* InSb₃STe₂Se₃ (Cm, no. 8): PBEsol+D3(BJ) (remark: doubtful: it includes the strain energy of another functional's geometry) energy of mixing from InSb3STe5 and InSb3SSe5 in the Cm structure -3.181 meV/atom